Formula & Space group & Theory & Electronic DOS at the Fermi energy [per eV per atom] \\
\hline
Cu$_{5}$Au$_{4}$ & P-1 & DFT (r2SCAN) & 0.28 \\